Simulation summary

an interstitial O2 molecule in amorphous In-Ga-Zn oxide (In:Ga:Zn = 1:4:1), mean over sites beside voids
functional: HSE06 (relaxed in HSE06)
remark: a learned potential made the glass; not checked against measurements, and a related check on crystals missed
(0/2-) charge transition level below the CBM: 0.80 eV
(0/1-) charge transition level below the CBM: 0.86 eV
(1-/2-) charge transition level below the CBM: 0.74 eV

non-crystalline In–Ga–Zn oxide with [In]:[Ga]:[Zn] = 1:3:2, O atom (of a hydroxyl; neighbours Zn at 2.00 Å (which has 5 O), In at 2.26 Å (4 O); H at 0.965 Å; 0.97 Å from the defect) at interstitial H (charge -1; as a hydroxyl; nearest metals Ga at 2.4 Å, Zn at 2.4 Å, In at 2.7 Å, Ga at 3.0 Å and Ga at 3.0 Å)
functional: HSE06 on r2SCAN geometries
remark: such values missed their lab check; a learned potential made the glass; metals trap two of the electrons, and in HSE06 such forms are almost never as stable as charge +1
C_Q(¹⁷O): -7.13 MHz
asymmetry parameter η of the electric field gradient tensor: 0.33

adsorbed B₂H₆ on rutile TiO₂(110) after fluorination to 5.2 terminal plus 5.2 bridging F per nm², coverage 0.87 per nm², reacted: split into B2H5F (with F from the surface, unbound) and HF (with F from the surface, unbound), 1 B-H bond opened
functional: HSE06-D3//r2SCAN+rVV10
remark: not checked against measurements; electrons probably enter the slab's conduction band, so it's sensitive to the cell and method; depends on the slab's thickness; the surface is metastable, as it has a lower form; other products may be lower
ΔE_ads, reactive, from the gas phase (exothermic < 0): -0.69 eV

(2×1) Ge(100) with one hydrogen atom chemisorbed on each atom of the surface dimers, etch step (*Ge)2(*GeH)Ge(OH) + H2O(g) + H2O(g) → (*Ge)(*GeH)Ge(OH)2 + *GeH + H2O(g) (H2O breaking the Ge-Ge back bond, with a second H2O as the proton's relay), supercell cross-section 1.28 nm²
functional: transition-state theory on HSE06-D3(BJ)//r2SCAN+rVV10 with a ωB97M-V cluster correction
remark: r2SCAN+rVV10 missed its lab check on barriers
log₁₀ of the surface reaction rate constant k (s⁻¹) from the adsorbed state at 25 °C: -22.6
log₁₀ of the surface reaction rate constant k (s⁻¹) from the adsorbed state at 250 °C: -8.0
log₁₀ of the surface reaction rate constant k (s⁻¹) from the adsorbed state at 600 °C: -0.2

TaSi₂ (P6₂22), free-standing 0.78 nm thick (10-10) film, [12̄10] transport at 300 K, 11-atomic-layer slab with two Si-terminated surfaces, each cleaved 0.66 Å above the underlying Si layer
functional: r2SCAN
remark: not checked against measurements
ballistic-limit G/W: 2.61 G₀/nm
Sharvin conductance per unit cross section G_Sh/A: 0.259 ×10¹⁵ S/m²
conductance per unit cross section relative to bulk in the ballistic limit: 0.694
σ/σ_bulk (same constant τ): 0.414

amorphous In-Ga-Zn oxide (In:Ga:Zn = 1:2:1), In atom (bonded to 4 O; to 5 O without the defect; 2.87 Å from the defect) at an O vacancy (charge 0; the missing O was bonded to 1 In, 1 Ga and 1 Zn; nearest metals Ga at 1.7 Å, Zn at 1.7 Å, In at 2.9 Å, Ga at 3.1 Å and Ga at 3.2 Å)
functional: r2SCAN
remark: such values missed their lab check, which had only other elements; a learned potential made the glass; includes a lasting rearrangement of the glass; the sign means little, as η is near 1
¹¹⁵In C_Q: 177 MHz
asymmetry parameter η of the electric field gradient tensor: 0.97

bixbyite Y₂O₃, point defect Taᵢ, lowest-energy state along the hop path
functional: HSE06
remark: the supercell may bias an open shell's anisotropy; not checked against measurements
lowest eigenvalue of the elastic dipole tensor in charge state +2, with the Fermi level at the VBM (positive for lattice expansion): 10.9 eV
intermediate principal value of the elastic dipole tensor (positive = expansive) for charge state +2, Fermi level at the VBM: 10.9 eV
P_max(q = +2, E_F = E_VBM), largest eigenvalue of the elastic dipole tensor (positive = expansion): 14.8 eV

aminated monoclinic HfO₂(001) (3.8 bridging NH₂/nm², 3.8 bridging OH/nm²) after adsorption of 7.6 HF/nm², removal of one surface atom as H2O(g), 1.05 nm^2 surface supercell
functional: RPBE//r2SCAN+rVV10
remark: not checked against measurements; a rebuilt layer, which a real surface needn't reach; an upper bound; the starting surface has a lower form
energy of removal at the most favourable site found, using surface ligands where any are needed: 1.08 eV

adsorbate-free CoSi₂(111) cut to expose an intact Si-Co-Si sandwich layer, F atom (bonded to Mo; 3.0 Å above the adsorbate-free surface's top heavy atom) of intact adsorbed MoF6, at a coverage of 0.91/nm²
functional: RPBE ΔSCF on r2SCAN+rVV10 geometries
remark: its lab check passed, but had no case like this; partly dissociated, with a bond stretched by over 18%; at best metastable, as a reacted form is lower
E_B(F 1s) (E_F = 0, calibrated to one experimental line): 683.74 eV

non-crystalline In–Ga–Zn oxide with [In]:[Ga]:[Zn] = 1:3:6, O atom (bonded to 1 Ga and 3 Zn; 3.09 Å from the defect) at interstitial H (charge +1; as a hydroxyl; nearest metals Ga at 2.4 Å, Zn at 2.6 Å, Zn at 2.6 Å, Ga at 2.8 Å and Zn at 3.1 Å)
functional: LAK on r2SCAN geometries
remark: such values missed their lab check; a learned potential made the glass
C_Q(¹⁷O): -3.21 MHz

OH- and H-passivated Si(100)-2×1 with one of each per dimer, lined up on opposite sides of the dimer row, reaction O-H* + O-SiH(NMe2)2* → (O)2SiH(NMe2)* + HNMe2 (later ligand exchange; following O-H* + SiH(NMe2)3 → O-SiH(NMe2)2* + HNMe2; the grafted Si is bonded to one O of the surface), slab area 1.18 nm² per cell
functional: HSE06-D3(BJ)//r2SCAN+rVV10 with a CCSD(T) cluster correction
remark: r2SCAN+rVV10 missed its lab check on barriers; may be largely strain
activation energy E_a: 0.97 eV
back-reaction barrier from the surface-bound products: 1.00 eV

interstitial O near the interface of SiO2 on Si0.5Ge0.5(001) strained to Si, 3.7 Å into the amorphous SiO2 from interface 2, bonded to 1 O + 1 Si at charge 0, bonded to 2 Si at charge -2, Fermi level at the VBM of Si0.5Ge0.5, against O2 molecules
functional: HISS
remark: one site in one model; its depth differs with its charge; not checked against measurements
formation energy, charge state -1: 1.21 eV

Bi (R3̄m), (101̄1) face, Bi atom 1.41 Å below the outermost atom, on one face of a 18.7 Å A7 slab with a stepped cut, 9.06 × 9.80 Å cell at 62°
functional: r2SCAN
remark: may depend on the slab's thickness
Bader charge: 0.00 e
minimum Bi-Bi distance: 3.044 Å

reaction Rh(EtCp)(cod)* + O* → Rh(cyclo[CCH2CH2CHCHCH2CH2CH])(EtCp)* + OH* on Rh(211), cod: 1,5-cyclooctadiene
functional: harmonic transition-state theory on optB88-vdW//rev-vdW-DF2
remark: the same calculation in rev-vdW-DF2 missed its lab check on barriers; an adsorbate's ring lies on the surface, and has nearly left its metal
base-10 logarithm of the per-site forward rate constant in s⁻¹ at 200 °C and unit coverages: 5.4
base-10 logarithm of the per-site forward rate constant in s⁻¹ at 300 °C and unit coverages: 6.7
base-10 logarithm of the per-site forward rate constant in s⁻¹ at 400 °C and unit coverages: 7.7
lg(k_rev/s⁻¹) at 300 °C, site-normalised, unit coverages: 0.9

bare Mo(110), surface Mo atom (bonded to 10 Mo, and to 2 C of the adsorbate; 0.1 Å above the adsorbate-free surface's top heavy atom; one of 3 alike) beside the adsorbed product of the step CoCp2 → Co(C5H5)* + C5H5*, coverage 0.89 per nm²
functional: r2SCAN+rVV10
remark: the product may have lower forms
shortest Mo–Mo bond length: 2.70 Å
longest Mo-Mo bond distance: 3.24 Å
shortest Mo(surface)–C(adsorbate) bond length: 2.38 Å
d_max(Mo–C_ads): 2.55 Å

cubic In₂O₃, point defect Au(In), charge +1, spin 1/2, on the In site with 6 O at a mean 2.18 Å, about Ci symmetry, nucleus: In with 6 O at 2.13 to 2.23 Å, 3.87 Å from the atom with the most spin, mean of 2 alike
functional: DD-PBE0 on HSE06 geometries
remark: this charge is never the stable one
N↑ − N↓ in the atom's Voronoi cell: 0.002 electrons